Calculated properties

Task: estimate the AM05 result for cubic Co1 Hf1 Mn1 Rh1 (F-43m, No. 216).
Answer: calculated band gap 0.0 eV

Task: estimate the DFT-r2SCAN result for trigonal Ce2 Hf1 O6 (P-3m1, No. 164) (-2% axial strain in the [0001] direction).
Answer: hole mass (harmonic mean over directions) 1.791 m_e, energy relative to the unstrained cell 3.048 meV/atom and uniaxial stress, positive in tension -3.758 GPa

Q: What does PET-OMAD-S (machine-learned potential) give for Al5P2AsSb2 (Cm)?
A: The shear modulus (Hill average) is 34.78 GPa, the Young's modulus (Hill average) is 88.58 GPa, the highest zone-centre vibration of the computed cell is 414.1 cm⁻¹, the energy relative to the Imm2 order is -7.590 meV/atom, the Poisson's ratio (Hill average) is 0.274 and the Vickers hardness (empirical estimate) is 5.251 GPa.

Task: estimate the DFT (LDA) result for Cs2PbZn2S4 (C2/m) (+1.6% biaxial strain in the (001) plane, other dimensions held).
Answer: hole mass (harmonic mean over directions) 1.213 m_e

Q: What does SevenNet-l3i5 (machine-learned potential) give for rhombohedral Ag3 Cu1 Se2 (R32, No. 155)?
A: The shear modulus (Hill average) is 8.97 GPa, the Young's modulus (Hill average) is 25.00 GPa, the elastic constant C11 is 47.68 GPa, the elastic constant C12 is 33.88 GPa, the elastic constant C13 is 23.75 GPa and the elastic constant C33 is 108.1 GPa.

Q: What does BEEF-vdW give for orthorhombic Al1 O3 Ti1 (Pnma, No. 62) (+4.5% (001) biaxial strain)?
A: The volume is 10 Å³/atom.

Task: estimate the DFT-PBEsol result for orthorhombic Ge5 In7 (Pmm2, No. 25) (remark: without LO-TO splitting).
Answer: top optical phonon 144 cm-1

Q: What does r²SCAN+D3(BJ) give for C18H10Se4 (P-1)?
A: The volume is 12 Å³/atom.

Task: estimate the r²SCAN+SOC result for La2Pd4Al3Si (P-4m2).
Answer: volume 19 Å³/atom

Task: estimate the DFT-HSE06 result for orthorhombic Au5 Ca1 Si2 (Immm, No. 71) (remark: without LO-TO splitting).
Answer: top optical phonon 369 cm-1

Task: estimate the DFT-PBEsol result for BiNbO4 (P2/c).
Answer: energy of formation -2.2 eV/atom

Task: estimate the DFT-PBEsol result for SnC (P3m1) (remark: doubtful).
Answer: mean electronic relative permittivity 10.13 and long-wavelength refractive index (mean over directions) 3.183

Q: What does DFT-r2SCAN give for tetragonal Ag1 Cl4 Cu2 (P-42m, No. 111)?
A: The volume is 23 Å³/atom.

Task: estimate the SOGGA result for orthorhombic Co1 Cu3 Ni1 (Imm2, No. 44) (remark: doubtful: it includes the strain energy of another functional's geometry).
Answer: energy of formation 0.1 eV/atom

Q: What does DFT-r2SCAN give for tetragonal Nb4 Ta5 (I4/mmm, No. 139) (-1.5% axial strain in the [001] direction)?
A: The mean transverse strain is 0.555 %.

Task: estimate the MS-PBEl result for hexagonal S1 Se1 Sn1 Zn1 (P63mc, No. 186) (+0.5% (0001) biaxial strain).
Answer: hole mass (harmonic mean over directions) 0.628 m_e